Simulation summary

Crystal, Space group, Case, expt., Method, Remark, Result
Mg2TiZrO6, P4/mcc, -, -, SevenNet-l3i5 (machine-learned potential), -, volume 11.8 Å³/atom
ZnCu2SnO4, P4mm, at 3 GPa, -, rev-vdW-DF2, -, lattice parameter a 3.830 Å; length of lattice vector c 6.953 Å; density ρ 6.108 g/cc; average nearest-neighbour interatomic distance 1.993 Å; minimum distance from Cu to its nearest neighbors 1.937 Å; longest Cu–X distance (X = first-shell neighbor) 1.945 Å
BaSrTi2O6, Cm, +1.5% biaxial strain in the (001) plane, "unstrained Ba0.5Sr0.5TiO3 (alloy, Pm-3m): static permittivity = 1164 (ceramic, 298 K)", r2SCAN, -, static ε_r 81.4
ScMn6Sn3Si3, P-6m2, +1.2% biaxial strain in the (0001) plane, -, PBEsol, -, ε_⊥ (normal to the (0001) plane) -0.851 %
cubic LaScO3, -, -, -, WC, doubtful: it includes the strain energy of another functional's geometry, total-energy difference E − E_I4/mcm 130.8 meV/atom
PtCoO2, R-3m, -, -, LDA, -, average Fermi velocity 5.212 10⁵ m/s
HfZrSi2O8, C222, -0.5% uniaxial strain along [100], -, HSE06@PBE, -, theoretical band-gap energy 5.46 eV
NbCoSi, P-62m, -, -, PBEsol, -, volume 13.1 Å³/atom